Calculations on MoWN2(10-10) surface (space group P-3m1, no. 164) (4.9 Å slab) with PET-OMAD-S (machine-learned potential) yield an E_surf of 1.8 J/m².

With DFT (PBE), we obtain for Sb_In[0] (site 2 of 3) in Al2In3As2Sb3 (space group Imm2, no. 44) (30-atom cell, chemical potentials of the pure elements) a defect formation enthalpy ΔHf of 1.4 eV.

Calculations on Al3PSbAs (space group Cm, no. 8) with DFT (PBE) yield a cell volume per atom of 25 Å³ per atom.

With SCAN, we obtain for the (110) surface plane of clausthalite (PbSe) (11.0 Å slab) a VBM depth below vacuum of 4.7 eV.

With r2SCAN meta-GGA, we obtain for Mg_Si (site 2 of 4) in CSi7 (space group P-4m2, no. 115) (1 of 28 replaced) an a-axis lattice constant of 3.628 Å, a length of lattice vector c of 10.68 Å, a mean dopant–neighbour distance over the 4 closest atoms of 2.548 Å and a volume change per atom of 1.212 %.

With DFT (PBE), we obtain for a neutral Fe vacancy in Fe2O3 (space group R-3c) (40-atom cell) a density of states within about 0.4 eV of the Fermi energy of 0.738 states/eV per atom, a near-EF spin polarization of -76.21 %, a net μ_spin per cell of 18 μB and a largest local magnetic moment (spin contribution) of 1.153 μB.

Calculations on Cd_Ga in GaAgTe2 (space group I-42d, no. 122) (1 of 8 replaced) with DFT (PBEsol) (remark: doubtful) yield a ΔE_sub of 0.4 eV.

Calculations on SrSi (space group Cmcm, no. 63) with rev-vdW-DF2 yield a density of states within about 0.2 eV of the Fermi energy of 0.349 states/eV per atom.